Simulation summary

compound & symmetry & system & functional & remark & result \\
\hline
OH-terminated α-cristobalite SiO$_{2}$(101) with 4.9 single Si-OH groups per nm² & - & band of the rock of OH2 bonded to La (mixed with the wag of OH2 bonded to La; one mode per cell) at the reacting site before the step La-O-H* + HfCl4 → La-O-HfCl3* + HCl (earlier: LaCp3 binds at O-H and loses Cp as CpH, then H2O replaces the grafted group's Cp with OH, releasing CpH (twice)), A$_{cell}$ = 1.6 nm² & rev-vdW-DF2 & such values missed their lab check in r2SCAN+rVV10; other bonds also changed, which the equation doesn't show; less sure, as it couples to atoms that were held & ω$_{harm}$ 585 cm⁻¹ \\
zinc-blende SiGe & F-43m, No. 216 & P$_{Ge}$-B$_{Ge}$ pair, an ordered alloy, charge 0, Cs symmetry, local vibrational mode: the highest of 10 & PBEsol at r2SCAN's lattice & - & harmonic mode frequency ω (64-site supercell, Brillouin zone sampled at one point) 621 cm⁻¹ \\